First-principles data

fluorinated alpha-Al$_2$O$_3$(0001), 15.3 F/nm², reaction Al* + F* + CH3OH(g) → Al(OCH3)* + HF(g) at a top Al atom (originally bonded to 3 O and 3 F), 1.37 nm² slab cell; RPBE//r2SCAN+rVV10 (remark: not checked against measurements); reaction energy of the ligand's uptake 0.49 eV
α-AlF$_3$(01$\bar{1}$2) at its fivefold-coordinated site, reaction Al(HCOO)* + F* + HCOOH(g) → Al(HCOO)2* + HF(g) at a top Al atom (originally bonded to 5 F), 1.92 nm² slab cell; ωB97M-V//r2SCAN+rVV10 (remark: not checked against measurements; a state may be metastable); reaction energy of the ligand's uptake 0.04 eV
HfF4(100), reaction HfCl* + F* + SiCl4(g) → HfCl2* + SiFCl3(g) at a top Hf atom (originally bonded to 6 F), 1.52 nm² cell; HSE06-D3(BJ)//r2SCAN+rVV10 (remark: not checked against measurements; a state may be metastable); reaction energy of the ligand's uptake -0.17 eV
fluorinated wurtzite ZnO(10-10), with 11.9 F per nm², reaction Zn(acac)* + F* + Hacac(g) → Zn(acac)2* + HF(g) at a top Zn atom (originally bonded to 4 F and 1 O), 1.34 nm² cell; RPBE//r2SCAN+rVV10 (remark: not checked against measurements; crowded by its periodic images; the surface is metastable, as it has a lower form); reaction energy of the ligand's uptake 1.20 eV
clean (010) facet of β-Ga$_2$O$_3$, reaction Ga(HCOO)2* + HCOOH(g) → Ga(HCOO)3* + H* (on O) at a top Ga atom (originally bonded to 3 O), 1.37 nm² slab cell; rev-vdW-DF2//r2SCAN+rVV10 (remark: not checked against measurements; a state may be metastable; the surface is metastable, as it has a lower form); reaction energy of the ligand's uptake -1.83 eV
chlorinated monoclinic HfO2(-111), with 9.2 Cl per nm², reaction Hf* + TMEDA(g) → Hf(TMEDA)* (TMEDA = tetramethylethylenediamine) at a top Hf atom (originally bonded to 4 O and 3 Cl), 1.31 nm² cell; r2SCAN+rVV10 (remark: not checked against measurements; includes the strain of a crowded layer; may include a rearrangement of the surface); reaction energy of the ligand's uptake -1.88 eV
(01$\bar{1}$2)-oriented InF$_3$ surface, reaction In(hfac)* + F* + Hhfac(g) → In(hfac)2* + HF(g) at a top In atom (originally bonded to 6 F), 1.17 nm² slab cell; HSE06-D3(BJ)//r2SCAN+rVV10 (remark: not checked against measurements; a state may be metastable; crowded by its periodic images); reaction energy of the ligand's uptake 0.61 eV